Computed values

crystal & method & remark & heat of reaction at 298 K (ΔH) [eV] \\
\hline
reaction 1/2 [RhCl(PF3)2]2(g) + 1/2 HCOOH(g) → Rh(s) + 2 PF3(g) + 1/2 CO2(g) + HCl(g) & ωB97M-V with measured sublimation enthalpies & this method missed its lab check & 0.53 \\
the reaction Mo(C6H6)(CO)3(g) + 3 N2O(g) → Mo(s) + C6H6(g) + 3 CO2(g) + 3 N2(g) & ωB97M(2) with measured sublimation enthalpies & the same calculation in ωB97M-V missed its lab check & -10.24 \\